A neutral Rb interstitial in RbMg2AsSe (I-4m2) (under -1% of biaxial strain in the (001) plane (on the ordered crystal's own axes), 25-atom cell) was studied in DFT (PBE) (remark: doubtful), where its cell spin magnetic moment equals 0.094 Bohr magnetons and its max. atomic spin moment m_s equals 0.011 Bohr magnetons.

Pd on the Cu site (next to 4 Cu and 8 Ni) in Ni4MnCu3 (I4/mmm) (8.33% Pd) was studied in DFT (PBE), where its cell spin magnetic moment equals 20.14 Bohr magnetons and its max. atomic spin moment m_s equals 3.394 Bohr magnetons.

A neutral Ga vacancy (4-fold site) in InGa2AlO6 (Cm) (30-atom cell) was studied in DFT (PBEsol), where its cell spin magnetic moment equals 2.999 Bohr magnetons and its max. atomic spin moment m_s equals 0.563 Bohr magnetons.

Within TASK, Fe on the W site (next to 6 Se) in ordered WS0.5Se1.5 (P3m1) (25% Fe) (remark: doubtful: the moment doesn't fit the electron count, so bands are partly filled on this k-mesh) is found to have a cell spin magnetic moment of 2.222 Bohr magnetons and a max. atomic spin moment m_s of 2.635 Bohr magnetons.

Within DFT (PBE), the neutral Cu interstitial in ordered Hf0.5Zr0.5Se2 (P-3m1) (24-atom cell) (remark: doubtful) is found to have a cell spin magnetic moment of 0.000 Bohr magnetons and a max. atomic spin moment m_s of 0.000 Bohr magnetons.

A neutral Cd vacancy (site 1 of 2) in BaSrCd4P4 (C2/m) (30-atom cell) was studied in DFT (r2SCAN) (remark: doubtful: the moment doesn't fit the electron count, so bands are partly filled on this k-mesh), where its cell spin magnetic moment equals 0.573 Bohr magnetons and its max. atomic spin moment m_s equals 0.108 Bohr magnetons.

Within DFT-LDA, Ag on the Mg site (site 2 of 2) in Mg2HgZn2Te5 (Cm) (1 in 6) (remark: doubtful) is found to have a cell spin magnetic moment of 0.036 Bohr magnetons and a max. atomic spin moment m_s of 0.003 Bohr magnetons.

Within DFT (PBEsol), N on the O site (4-fold site) in ordered In0.5Al1.5O3 (R3) (16.7% N) is found to have a cell spin magnetic moment of 1 Bohr magnetons and a max. atomic spin moment m_s of 0.268 Bohr magnetons.

Within PBE+D3, Sb on the Ge site (site 2 of 3) in ordered Ge1.5Si1.5N4 (Pm) (1 in 6) (remark: doubtful: the moment doesn't fit the electron count, so bands are partly filled on this k-mesh) is found to have a cell spin magnetic moment of 0.503 Bohr magnetons and a max. atomic spin moment m_s of 0.134 Bohr magnetons.

Within DFT (PBEsol), Cu on the Zn site (site 2 of 2) in ordered Mg0.5Zn0.5O (P3m1) (1 in 8) is found to have a cell spin magnetic moment of 1 Bohr magnetons and a max. atomic spin moment m_s of 0.557 Bohr magnetons.

Within DFT (PBEsol), Cd substituting for Sc in LuScSi2O7 (C2) (1 in 4) (remark: doubtful: a missing or small moment may come from starting with too little spin, or none) is found to have a cell spin magnetic moment of 0.000 Bohr magnetons and a max. atomic spin moment m_s of 0.000 Bohr magnetons.

F on the O site (4-fold site) in Na4SeSO8 (F222) (1 in 16) was studied in r2SCAN+D3(BJ)-ATM, where its cell spin magnetic moment equals 1 Bohr magnetons and its max. atomic spin moment m_s equals 0.217 Bohr magnetons.